DFT results

At the HSE06 on r2SCAN geometries level, a Zn atom (bonded to 4 O; 2.84 Å from the defect) at interstitial H (charge +1; as a hydroxyl; nearest metals Zn at 2.6 Å, Ga at 2.7 Å, In at 2.7 Å, Zn at 2.7 Å and Zn at 2.8 Å) in melt-quenched amorphous InGaZnO₄ (quench rate 270 K/ps) (remark: such values missed their lab check; a learned potential made the glass) shows a ⁶⁷Zn quadrupole coupling constant (C_Q) of 22.1 MHz.